{"compound": "monoclinic Ca₂O₈V₃", "space_group": "C2/m", "method": "Boltzmann equation in r2SCAN", "remark": "without scattering by spins", "r2SCAN Boltzmann-transport lattice thermal conductivity anisotropy (highest/lowest direction) at 300 K": 1.23, "worst-direction phonon thermal conductivity k_ph at 300 K (Boltzmann transport, r2SCAN) [W m⁻¹ K⁻¹]": 4.30, "average κ_L at 300 K (BTE, r2SCAN) [W m⁻¹ K⁻¹]": 4.67}
{"compound": "tetragonal AgAlSe₄Zn₂", "space_group": "I4̄2m", "method": "Boltzmann equation in r2SCAN+rVV10", "r2SCAN Boltzmann-transport lattice thermal conductivity anisotropy (highest/lowest direction) at 300 K": 1.16, "worst-direction phonon thermal conductivity k_ph at 300 K (Boltzmann transport, r2SCAN) [W m⁻¹ K⁻¹]": 2.70, "mean phonon Γ/ω (r2SCAN+vdW, 300 K) [%]": 2.0, "average κ_L at 300 K (BTE, r2SCAN) [W m⁻¹ K⁻¹]": 2.99}
{"compound": "pyrochlore In₂Mn₂O₇", "method": "Boltzmann equation in r2SCAN", "remark": "without scattering by spins", "r2SCAN Boltzmann-transport lattice thermal conductivity anisotropy (highest/lowest direction) at 300 K": 1.00, "worst-direction phonon thermal conductivity k_ph at 300 K (Boltzmann transport, r2SCAN) [W m⁻¹ K⁻¹]": 3.14, "κ_l,avg at T = 300 K (r²SCAN) [W m⁻¹ K⁻¹]": 3.14}
{"compound": "hexagonal As₂In₂Sr", "space_group": "P6₃/mmc", "method": "Boltzmann equation in r2SCAN+rVV10", "remark": "without scattering by electrons", "r2SCAN Boltzmann-transport lattice thermal conductivity anisotropy (highest/lowest direction) at 300 K": 1.36, "worst-direction phonon thermal conductivity k_ph at 300 K (Boltzmann transport, r2SCAN) [W m⁻¹ K⁻¹]": 4.38, "average κ_L at 300 K (BTE, r2SCAN) [W m⁻¹ K⁻¹]": 5.43}
{"compound": "monoclinic KO₇V₃", "space_group": "C2/m", "method": "Boltzmann equation in r2SCAN", "remark": "without scattering by spins", "r2SCAN Boltzmann-transport lattice thermal conductivity anisotropy (highest/lowest direction) at 300 K": 4.39, "lowest directional κ_L at 300 K (r2SCAN) [W m⁻¹ K⁻¹]": 0.94, "average κ_L at 300 K (BTE, r2SCAN) [W m⁻¹ K⁻¹]": 2.55}
{"compound": "monoclinic Mg₃S₂Se", "space_group": "Cc", "method": "Boltzmann equation in r2SCAN", "r2SCAN Boltzmann-transport lattice thermal conductivity anisotropy (highest/lowest direction) at 300 K": 1.21, "worst-direction phonon thermal conductivity k_ph at 300 K (Boltzmann transport, r2SCAN) [W m⁻¹ K⁻¹]": 12.12, "r2SCAN Boltzmann-equation mean phonon linewidth relative to frequency at 300 K [%]": 0.69, "average κ_L at 300 K (BTE, r2SCAN) [W m⁻¹ K⁻¹]": 13.45}
{"compound": "monoclinic CdMg₂Te₃", "space_group": "Cc", "method": "Boltzmann equation in r2SCAN+rVV10", "r2SCAN Boltzmann-transport lattice thermal conductivity anisotropy (highest/lowest direction) at 300 K": 1.21, "worst-direction phonon thermal conductivity k_ph at 300 K (Boltzmann transport, r2SCAN) [W m⁻¹ K⁻¹]": 4.12, "r2SCAN Boltzmann-equation mean phonon linewidth relative to frequency at 300 K [%]": 1.20, "average lattice thermal conductivity at 300 K (r2SCAN+rVV10) [W m⁻¹ K⁻¹]": 4.47}
{"compound": "tetragonal BiGdTe", "space_group": "P4/nmm", "method": "Boltzmann equation in r2SCAN", "remark": "without scattering by electrons or spins; metallic, and in good metals electrons carry most of the heat; the lattice part leaves out scattering by electrons, so may be too high", "r2SCAN Boltzmann-transport lattice thermal conductivity anisotropy (highest/lowest direction) at 300 K": 3.52, "worst-direction phonon thermal conductivity k_ph at 300 K (Boltzmann transport, r2SCAN) [W m⁻¹ K⁻¹]": 1.56, "average κ_L at 300 K (BTE, r2SCAN) [W m⁻¹ K⁻¹]": 4.17, "average lattice thermal conductivity at 300 K for a grain size of 50 nm (r2SCAN) [W m⁻¹ K⁻¹]": 3}